Calculated properties

Q: What does transition-state theory on optB88-vdW//r²SCAN+rVV10 give for the reaction O-H* + PCl3 → O-PCl2* + HCl on methyl-functionalized amorphous SiO2 (model of SiOCH) with 2.8 Si-CH3/nm² and 1.4 OH/nm² (10 Pa gas pressure, 1.45 nm² cell) (remark: r2SCAN+rVV10 missed its lab check on sticking probabilities; one patch of a glass that a learned potential made; the slab may have a lower form)?
A: The Arrhenius E_a of the reaction from the adsorbed state at 250 °C is 1.37 eV, the log10 of the forward rate constant from the adsorbed state (s⁻¹) at 250 °C is -1.5, the lg(k_rev/s⁻¹), T = 250 °C is -2.5 and the base-10 logarithm of the reactive sticking coefficient, 250 °C is -11.9.